At the r2SCAN meta-GGA level, an excess La atom in non-crystalline GeO2 (charge +1, mean over cells' lowest sites) (remark: this method missed its lab check; a learned potential made the glass) shows a shortest interatomic distance from La of 2.12 Å.